Calculated properties

At the HSE06 level, Be<sub>3</sub>ZnSe<sub>3</sub>Te (Pm) shows a formation enthalpy of -0.73 eV atom⁻¹.
At the r²SCAN level, MgBePH (P3m1) shows a formation enthalpy of -0.39 eV atom⁻¹.
According to PET-MAD-S 1.6 (machine-learned potential), LaIrAl<sub>6</sub> (P4/mmm) has a formation enthalpy of -0.59 eV atom⁻¹.
According to r²SCAN, ZrHf<sub>2</sub>Ru<sub>3</sub> (P4/mmm) has a formation enthalpy of -0.82 eV atom⁻¹.
At the rev-vdW-DF2 level, KScSe<sub>2</sub> (P-3m1) shows a formation enthalpy of -1.68 eV atom⁻¹.
At the r²SCAN level, KRhF<sub>6</sub> (R-3) shows a formation enthalpy of -2.06 eV atom⁻¹.
According to LDA, RhPt2Cu (Pmmm) has a formation enthalpy of -0.05 eV atom⁻¹.
According to OFR2, PbGe<sub>2</sub>S<sub>2</sub>Se (Cmc2<sub>1</sub>) (remark: doubtful: it includes the strain energy of another functional's geometry) has a formation enthalpy of -0.32 eV atom⁻¹.